First-principles data

DFT (PBEsol) gives diffusion of the Cu vacancy along the (211) twin boundary in θ-CuAl2 (remark: not checked against measurements) a segregation energy relative to the same defect in bulk CuAl₂ (negative = favourable) of -0.33 eV.